DFT results

[HSE06 ΔSCF on r²SCAN geometries] amorphous indium gallium zinc oxide with an atomic ratio of In:Ga:Zn = 1:1:2, O atom (neighbours Ga at 1.93 Å (which has 3 O), Zn at 1.96 Å (4 O), In at 2.13 Å (5 O), Zn at 2.25 Å (5 O); 3.06 Å from the defect) at an O vacancy (charge 0; the missing O was bonded to 2 Ga and 1 Zn; nearest metals Ga at 1.5 Å, Ga at 1.7 Å, Zn at 2.0 Å, Zn at 3.5 Å and Ga at 3.6 Å) (remark: not checked against measurements; a learned potential made the glass): EB(O 1s) − ⟨EB(O 1s, defect-free film)⟩ = -0.18 eV
[r²SCAN ΔSCF] amorphous In-Ga-Zn oxide (In:Ga:Zn = 1:3:6), O atom (of a hydroxyl; neighbours Zn at 1.97 Å (which has 4 O), Zn at 2.07 Å (4 O), In at 2.34 Å (6 O); H at 0.993 Å; 0.99 Å from the defect) at interstitial H (charge +1; as a hydroxyl; nearest metals Zn at 2.3 Å, Zn at 2.4 Å, Zn at 2.5 Å, Zn at 2.6 Å and In at 2.8 Å) (remark: a learned potential made the glass; includes a lasting rearrangement of the glass; without the cell's charged background, about 0.2 eV higher per unit of positive charge): EB(O 1s) − ⟨EB(O 1s, defect-free film)⟩ = 1.29 eV
[HSE06 ΔSCF on r²SCAN geometries] amorphous indium gallium zinc oxide with an atomic ratio of In:Ga:Zn = 1:2:1, O atom (neighbours Ga at 1.85 Å (which has 4 O), Ga at 1.87 Å (4 O), Zn at 1.94 Å (3 O); 2.62 Å from the defect) at an O vacancy (charge 0; the missing O was bonded to 2 In, 1 Ga and 1 Zn; nearest metals Zn at 1.7 Å, In at 2.1 Å, In at 2.1 Å, Ga at 2.5 Å and In at 3.3 Å) (remark: not checked against measurements; a learned potential made the glass): EB(O 1s) − ⟨EB(O 1s, defect-free film)⟩ = 0.15 eV
[PBEsol ΔSCF on r²SCAN+rVV10 geometries] aminated (001) surface of monoclinic HfO2 with 3.8 bridging NH2 and 3.8 bridging OH groups per nm², O atom (bonded to Ru; one of 3 alike) of intact adsorbed RuO4, areal coverage of 0.95 per square nanometer (remark: not checked against measurements; the surface is metastable, as it has a lower form; less sure, as electrons probably drifted into a level that the hole pulls down): EB(O 1s) − EB(O 1s, O bonded to Ru in RuO4 gas) = -3.00 eV
[PBEsol ΔSCF on r²SCAN geometries] metal-insulator-metal stack (monoclinic HfO2(010), W(110) electrodes, O excess of 5.6 atoms/nm²), O atom (bonded to 2 W at 2.04 to 2.11 Å and 1 Hf at 2.05 Å; 3.6 Å from the defect's centre; 1.6 Å into the monoclinic HfO2(010) from the electrode's outer plane) at H on O's site (1.8 Å into the monoclinic HfO2(010) from the electrode's outer plane) in a stack (remark: atoms' shifts narrowly missed their lab check; one small model of the interface; includes a wider rearrangement of the stack; the shift's zero is unsure by a few tenths of an eV): binding-energy shift of the O 1s photoelectron line from its mean position in defect-free m-HfO2(010) at 3–5.5 Å from the metal = -0.60 eV, initial-state contribution to the O 1s core-level shift relative to the average line 3 to 5.5 Å from the metal in defect-free monoclinic HfO2(010) = 0.24 eV, total minus initial-state O 1s binding-energy shift, both referenced to the average 3–5.5 Å from the metal in monoclinic HfO2(010) without the defect = -0.84 eV
[LAK ΔSCF on r²SCAN geometries] amorphous Ga-Zn oxide (Ga:Zn = 1:2), O atom (of a hydroxyl; neighbours Zn at 1.93 Å (which has 4 O), Zn at 1.97 Å (3 O); H at 0.971 Å; 0.97 Å from the defect) at interstitial H (charge -1; as a hydroxyl; nearest metals Zn at 2.4 Å, Zn at 2.5 Å, Zn at 2.6 Å, Zn at 2.6 Å and Ga at 3.2 Å) (remark: a learned potential made the glass; metals trap two of the electrons, and in HSE06 such forms are almost never as stable as charge +1; includes a lasting rearrangement of the glass; without the cell's charged background, about 0.2 eV higher per unit of positive charge): EB(O 1s) − ⟨EB(O 1s, defect-free film)⟩ = 1.00 eV
[LAK ΔSCF on r²SCAN geometries] InGaZnO4 in the amorphous phase, O atom (of a hydroxyl; neighbours In at 2.05 Å (which has 6 O), In at 2.12 Å (6 O); H at 0.978 Å; 0.98 Å from the defect) at interstitial H (charge +1; as a hydroxyl; nearest metals Ga at 2.3 Å, In at 2.5 Å, Zn at 2.5 Å, In at 2.8 Å and In at 3.4 Å) (remark: a learned potential made the glass; includes a lasting rearrangement of the glass; without the cell's charged background, about 0.2 eV higher per unit of positive charge): EB(O 1s) − ⟨EB(O 1s, defect-free film)⟩ = 0.67 eV
[HSE06 ΔSCF on r²SCAN geometries] amorphous indium gallium zinc oxide with an atomic ratio of In:Ga:Zn = 1:1:4, O atom (neighbours Ga at 1.88 Å (which has 4 O), Zn at 2.00 Å (4 O), In at 2.21 Å (6 O), Zn at 2.35 Å (4 O)), defect-free, melt-quenched sample 6 (remark: not checked against measurements; a learned potential made the glass): EB(O 1s) − ⟨EB(O 1s, defect-free film)⟩ = 0.38 eV
[r²SCAN ΔSCF on HSE06 geometries] Al2O3 on InGa3Zn2O8 (both amorphous), O atom (bonded to 1 Ga at 1.95 Å, 1 W at 1.96 Å and 1 Zn at 2.00 Å; bonded to the added W; 1.6 Å into the amorphous InGa3Zn2O8 from the interface) at W on Ga's site with added H (charge +4; 2.5 Å into the amorphous InGa3Zn2O8 from the interface) in a stack (remark: atoms' shifts narrowly missed their lab check; one small model of the interface; includes a wider rearrangement of the stack; an unsure alignment; a lower structure may be missing): ΔEB(O 1s) referenced to the average line position inside the a-InGa3Zn2O8 layer without the defect = 0.67 eV
[LAK ΔSCF on r²SCAN geometries] amorphous oxide of In and Ga in the atomic ratio 2:1, O atom (neighbours Ga at 1.91 Å (which has 5 O), In at 2.00 Å (5 O), In at 2.11 Å (6 O); 2.51 Å from the defect) at interstitial H (charge -1; as H on metal; nearest metals In at 1.8 Å, In at 1.9 Å, In at 2.9 Å, In at 3.0 Å and Ga at 3.7 Å) (remark: not checked against measurements; a learned potential made the glass; usually not the lowest form at this charge; without the cell's charged background, about 0.2 eV higher per unit of positive charge): EB(O 1s) − ⟨EB(O 1s, defect-free film)⟩ = -0.79 eV
[HSE06 ΔSCF on r²SCAN geometries] amorphous indium gallium zinc oxide with an atomic ratio of In:Ga:Zn = 1:4:1, O atom (neighbours Ga at 1.81 Å (which has 4 O), Zn at 1.89 Å (4 O), Zn at 1.98 Å (5 O)), defect-free, melt-quenched sample 5 (remark: not checked against measurements; a learned potential made the glass): EB(O 1s) − ⟨EB(O 1s, defect-free film)⟩ = -0.41 eV
[LAK ΔSCF on r²SCAN geometries] amorphous In-Ga-Zn oxide (In:Ga:Zn = 2:1:3), O atom (neighbours Zn at 1.92 Å (which has 4 O), Ga at 2.07 Å (5 O), Zn at 2.24 Å (5 O), In at 2.30 Å (5 O), In at 2.34 Å (5 O); 2.88 Å from the defect) at an O vacancy (charge +2; the missing O was bonded to 3 In and 1 Zn; nearest metals In at 2.3 Å, In at 2.3 Å, In at 2.4 Å, Zn at 2.8 Å and Zn at 3.3 Å) (remark: not checked against measurements; a learned potential made the glass; without the cell's charged background, about 0.2 eV higher per unit of positive charge): EB(O 1s) − ⟨EB(O 1s, defect-free film)⟩ = 0.19 eV
[r²SCAN ΔSCF] amorphous oxide of Ga and Zn in the atomic ratio 5:1, O atom (neighbours Ga at 1.81 Å (which has 4 O), Ga at 1.89 Å (5 O), Ga at 1.96 Å (5 O); 2.74 Å from the defect) at an O vacancy holding one H (charge +1; as H on metal; the missing O was bonded to 3 Ga; nearest metals Ga at 1.9 Å, Ga at 2.0 Å, Ga at 2.1 Å, Ga at 3.0 Å and Ga at 3.5 Å) (remark: not checked against measurements; a learned potential made the glass; without the cell's charged background, about 0.2 eV higher per unit of positive charge): EB(O 1s) − ⟨EB(O 1s, defect-free film)⟩ = -0.28 eV
[r²SCAN ΔSCF] amorphous indium gallium zinc oxide with an atomic ratio of In:Ga:Zn = 10:1:1, O atom (of a hydroxyl; neighbours In at 2.14 Å (which has 6 O), In at 2.25 Å (6 O), In at 2.30 Å (6 O); H at 0.989 Å; 0.99 Å from the defect) at interstitial H (charge +1; as a hydroxyl; nearest metals In at 2.4 Å, In at 2.6 Å, In at 2.7 Å, In at 2.8 Å and In at 3.1 Å) (remark: a learned potential made the glass; without the cell's charged background, about 0.2 eV higher per unit of positive charge): EB(O 1s) − ⟨EB(O 1s, defect-free film)⟩ = 1.90 eV
[PBEsol ΔSCF on HSE06 geometries] Si4O5N2 on Si(001), O atom (bonded to 2 Si at 1.59 to 1.66 Å with an angle of 149°; 2.7 Å from the defect's centre; 0.7 Å into the amorphous Si4O5N2 from the interface) at a regular Si-Si bond with added F (charge -1; 1.0 Å into the Si from the interface) in a stack (remark: atoms' shifts narrowly missed their lab check; one small model of the interface; atoms move off their sites; a bond of the stack has broken): O 1s binding energy shift with respect to the same atom without the defect = -0.84 eV, contribution of initial-state effects to the oxygen 1s XPS shift compared with the same atom without the defect = -1.12 eV, final-state contribution to the O 1s core-level shift relative to the same atom without the defect = 0.28 eV
[HSE06 ΔSCF on r²SCAN+rVV10 geometries] α-cristobalite SiO2(101) with 4.9 single silanols per nm², O atom (in C9H17N2O3Ti; bonded to O and C; accepting an H bond from O) of the adsorbed product of the step O-Ti(C5H5)(NMe2)2* + O3 → O-Ti(NMe2)2(C5H5O3)* (earlier: TiCp(NMe2)3 binds at O-H and loses NMe2 as HNMe2), coverage 0.61 per nm² (remark: not checked against measurements; the product may have lower forms; less sure, as electrons probably drifted into a level that the hole pulls down): chemical shift ΔEb of the oxygen 1s binding energy relative to oxygen bonded to oxygen in O3 vapour = -2.02 eV